First-principles data

| Compound | Symmetry | System | Functional | Remark | Result |
|---|---|---|---|---|---|
| tetragonal Y$_{2}$Pt$_{4}$ZnGa$_{3}$ | P$\bar{4}$m2 | - | SCAN | doubtful: it includes the strain energy of another functional's geometry | E$_{f}$ -1.1 eV atom⁻¹ |
| ZrSnSSe$_{3}$ | - | free-standing 2D crystal, in-plane uniaxial ε = +2%, ⊥ shortest lattice translation | r2SCAN meta-GGA | doubtful | CBM depth below vacuum 5.9 eV |
| monoclinic C$_{2}$H$_{6}$Zn | P2$_{1}$/c | 8 GPa | r2SCAN+rVV10 | - | harmonic mean of the directional hole effective masses 1.335 m_e |
| trigonal Hf$_{2}$Nb$_{3}$N$_{4}$ | P$\bar{3}$m1 | constrained to the Hf$_{2}$Zr$_{3}$N$_{4}$ lattice | rVV10 | - | density of states within about 0.2 eV of the Fermi energy 0.374 states/eV per atom |